{"compound": "Bi2TeO6", "space_group": "Cmce, no. 64", "method": "PBE", "net spin moment [μB per atom]": 0.0}